formula; space group; theory; result
Ag₂MgSbS₄; #82; r²SCAN+rVV10; "4d-projected local density of states at the Fermi level per eV per silver atom 0.073; 5s-projected local density of states at the Fermi level per eV per antimony atom 0.43; 5p-projected local density of states at the Fermi level per eV per antimony atom 0.007; 3p-projected local density of states at the Fermi level per eV per sulfur atom 0.35"
FeNiCu₂; #160; r2SCAN meta-GGA; "3d-projected local density of states at the Fermi level per eV per iron atom 0.74; 3d-projected local density of states at the Fermi level per eV per nickel atom 0.70; 3d-projected local density of states at the Fermi level per eV per copper atom 0.11"
Nb₅Ga₂Ge; #140; r2SCAN meta-GGA; "4d-projected local density of states at the Fermi level per eV per niobium atom 0.98; 4s-projected local density of states at the Fermi level per eV per gallium atom 0.025; 4p-projected local density of states at the Fermi level per eV per gallium atom 0.20; 4s-projected local density of states at the Fermi level per eV per germanium atom 0.013; 4p-projected local density of states at the Fermi level per eV per germanium atom 0.14"
Sc₈FeAl₂; #12; r2SCAN meta-GGA; "3d-projected local density of states at the Fermi level per eV per scandium atom 0.75; 3d-projected local density of states at the Fermi level per eV per iron atom 0.36; 3p-projected local density of states at the Fermi level per eV per aluminum atom 0.25"
Pt₅AuZn₂; #55; r2SCAN meta-GGA; "5d-projected local density of states at the Fermi level per eV per platinum atom 0.90; 5d-projected local density of states at the Fermi level per eV per gold atom 0.34; 3d-projected local density of states at the Fermi level per eV per zinc atom 0.017"
Sc2Fe3Co; P63/mmc; r2SCAN meta-GGA; "3d-projected local density of states at the Fermi level per eV per scandium atom 0.30; 3d-projected local density of states at the Fermi level per eV per iron atom 0.29; 3d-projected local density of states at the Fermi level per eV per cobalt atom 0.17"
TiMoB2; Pmc21; r2SCAN meta-GGA; "3d-projected local density of states at the Fermi level per eV per titanium atom 0.24; 4d-projected local density of states at the Fermi level per eV per molybdenum atom 0.31; 2p-projected local density of states at the Fermi level per eV per boron atom 0.033"
Sr₂CaNbO₆; #14; r2SCAN meta-GGA; "4d-projected local density of states at the Fermi level per eV per strontium atom 0.044; 3d-projected local density of states at the Fermi level per eV per calcium atom 0.031; 4d-projected local density of states at the Fermi level per eV per niobium atom 0.013; 2p-projected local density of states at the Fermi level per eV per oxygen atom 0.60"
VNi₁₅Sn₄; #123; r2SCAN meta-GGA; "3d-projected local density of states at the Fermi level per eV per vanadium atom 0.35; 3d-projected local density of states at the Fermi level per eV per nickel atom 0.24; 5s-projected local density of states at the Fermi level per eV per tin atom 0.003; 5p-projected local density of states at the Fermi level per eV per tin atom 0.15"
GaZr₂Te₄; #12; r²SCAN+rVV10; "4s-projected local density of states at the Fermi level per eV per gallium atom 0.046; 4p-projected local density of states at the Fermi level per eV per gallium atom 0.16; 4d-projected local density of states at the Fermi level per eV per zirconium atom 0.97; 5s-projected local density of states at the Fermi level per eV per tellurium atom 0.006; 5p-projected local density of states at the Fermi level per eV per tellurium atom 0.11"
Zr₂GeTe; #160; r2SCAN meta-GGA; "4d-projected local density of states at the Fermi level per eV per zirconium atom 0.19; 4s-projected local density of states at the Fermi level per eV per germanium atom 0.00; 4p-projected local density of states at the Fermi level per eV per germanium atom 0.008; 5s-projected local density of states at the Fermi level per eV per tellurium atom 0.001; 5p-projected local density of states at the Fermi level per eV per tellurium atom 0.012"
V2WRu; Fm-3m; r2SCAN meta-GGA; "3d-projected local density of states at the Fermi level per eV per vanadium atom 0.35; 5d-projected local density of states at the Fermi level per eV per tungsten atom 0.22; 4d-projected local density of states at the Fermi level per eV per ruthenium atom 0.16"
YScCu2; P4/mmm; r2SCAN meta-GGA; "4d-projected local density of states at the Fermi level per eV per yttrium atom 0.73; 3d-projected local density of states at the Fermi level per eV per scandium atom 0.81; 3d-projected local density of states at the Fermi level per eV per copper atom 0.090"
SrMgZn₂Ga₂; #164; r2SCAN meta-GGA; "4d-projected local density of states at the Fermi level per eV per strontium atom 0.54; 3d-projected local density of states at the Fermi level per eV per zinc atom 0.011; 4s-projected local density of states at the Fermi level per eV per gallium atom 0.019; 4p-projected local density of states at the Fermi level per eV per gallium atom 0.49"
Sc₂OsTl; #123; r2SCAN meta-GGA; "3d-projected local density of states at the Fermi level per eV per scandium atom 0.27; 5d-projected local density of states at the Fermi level per eV per osmium atom 0.18; 6s-projected local density of states at the Fermi level per eV per thallium atom 0.038; 6p-projected local density of states at the Fermi level per eV per thallium atom 0.34"
WMo₄Al; #12; r2SCAN meta-GGA; "5d-projected local density of states at the Fermi level per eV per tungsten atom 0.41; 4d-projected local density of states at the Fermi level per eV per molybdenum atom 0.51; 3p-projected local density of states at the Fermi level per eV per aluminum atom 0.17"
La₄Cu₃Ag; #25; r2SCAN meta-GGA; "5d-projected local density of states at the Fermi level per eV per lanthanum atom 1.07; 4f-projected local density of states at the Fermi level per eV per lanthanum atom 0.11; 3d-projected local density of states at the Fermi level per eV per copper atom 0.066; 4d-projected local density of states at the Fermi level per eV per silver atom 0.041"
AgAu₃Ga; #11; r2SCAN meta-GGA; "4d-projected local density of states at the Fermi level per eV per silver atom 0.053; 5d-projected local density of states at the Fermi level per eV per gold atom 0.097; 4s-projected local density of states at the Fermi level per eV per gallium atom 0.17; 4p-projected local density of states at the Fermi level per eV per gallium atom 0.38"
BiSn₄Se₅; #79; r²SCAN+rVV10; "6s-projected local density of states at the Fermi level per eV per bismuth atom 0.010; 6p-projected local density of states at the Fermi level per eV per bismuth atom 0.77; 5s-projected local density of states at the Fermi level per eV per tin atom 0.021; 5p-projected local density of states at the Fermi level per eV per tin atom 0.33; 4p-projected local density of states at the Fermi level per eV per selenium atom 0.071"
lithium-intercalated graphite (LiC₆); -; r2SCAN meta-GGA; 2p-projected local density of states at the Fermi level per eV per carbon atom 0.17
CuIn2Se4; C2/m; r²SCAN+rVV10; "3d-projected local density of states at the Fermi level per eV per copper atom 0.33; 5s-projected local density of states at the Fermi level per eV per indium atom 0.015; 5p-projected local density of states at the Fermi level per eV per indium atom 0.023; 4p-projected local density of states at the Fermi level per eV per selenium atom 0.21"
HfCoSi; #129; r2SCAN meta-GGA; "5d-projected local density of states at the Fermi level per eV per hafnium atom 0.95; 3d-projected local density of states at the Fermi level per eV per cobalt atom 0.86; 3p-projected local density of states at the Fermi level per eV per silicon atom 0.21"
Y5In4Al; P4/mmm; r2SCAN meta-GGA; "4d-projected local density of states at the Fermi level per eV per yttrium atom 0.58; 5s-projected local density of states at the Fermi level per eV per indium atom 0.049; 5p-projected local density of states at the Fermi level per eV per indium atom 0.18; 3p-projected local density of states at the Fermi level per eV per aluminum atom 0.15"
RbFeCrTe₃; #11; r²SCAN+rVV10; "3d-projected local density of states at the Fermi level per eV per iron atom 0.38; 3d-projected local density of states at the Fermi level per eV per chromium atom 0.080; 5s-projected local density of states at the Fermi level per eV per tellurium atom 0.003; 5p-projected local density of states at the Fermi level per eV per tellurium atom 0.19"
Y₂Ga₅Al; #139; r2SCAN meta-GGA; "4d-projected local density of states at the Fermi level per eV per yttrium atom 0.50; 4s-projected local density of states at the Fermi level per eV per gallium atom 0.11; 4p-projected local density of states at the Fermi level per eV per gallium atom 0.27; 3p-projected local density of states at the Fermi level per eV per aluminum atom 0.25"
CrMnAs₂; #51; r2SCAN meta-GGA; "3d-projected local density of states at the Fermi level per eV per chromium atom 0.33; 3d-projected local density of states at the Fermi level per eV per manganese atom 0.39; 4s-projected local density of states at the Fermi level per eV per arsenic atom 0.039; 4p-projected local density of states at the Fermi level per eV per arsenic atom 0.27"
RbMnP₂S₇; #5; r²SCAN+rVV10; "3d-projected local density of states at the Fermi level per eV per manganese atom 0.31; 3p-projected local density of states at the Fermi level per eV per phosphorus atom 0.011; 3p-projected local density of states at the Fermi level per eV per sulfur atom 0.094"
TaPd₆Ga; #123; r2SCAN meta-GGA; "5d-projected local density of states at the Fermi level per eV per tantalum atom 0.20; 4d-projected local density of states at the Fermi level per eV per palladium atom 0.058; 4s-projected local density of states at the Fermi level per eV per gallium atom 0.021; 4p-projected local density of states at the Fermi level per eV per gallium atom 0.28"
Tb₆FeBi₂; #189; r²SCAN+rVV10; "5d-projected local density of states at the Fermi level per eV per terbium atom 0.71; 3d-projected local density of states at the Fermi level per eV per iron atom 0.38; 6s-projected local density of states at the Fermi level per eV per bismuth atom 0.008; 6p-projected local density of states at the Fermi level per eV per bismuth atom 0.091"
LaCo₂Sn₂; #129; r2SCAN meta-GGA; "5d-projected local density of states at the Fermi level per eV per lanthanum atom 0.54; 4f-projected local density of states at the Fermi level per eV per lanthanum atom 0.12; 3d-projected local density of states at the Fermi level per eV per cobalt atom 0.84; 5s-projected local density of states at the Fermi level per eV per tin atom 0.032; 5p-projected local density of states at the Fermi level per eV per tin atom 0.24"
La₃AgZn₃; #44; r2SCAN meta-GGA; "5d-projected local density of states at the Fermi level per eV per lanthanum atom 1.38; 4f-projected local density of states at the Fermi level per eV per lanthanum atom 0.15; 4d-projected local density of states at the Fermi level per eV per silver atom 0.052; 3d-projected local density of states at the Fermi level per eV per zinc atom 0.012"
AgZnSb; Aem2; r2SCAN meta-GGA; "4d-projected local density of states at the Fermi level per eV per silver atom 0.011; 3d-projected local density of states at the Fermi level per eV per zinc atom 0.001; 5s-projected local density of states at the Fermi level per eV per antimony atom 0.008; 5p-projected local density of states at the Fermi level per eV per antimony atom 0.077"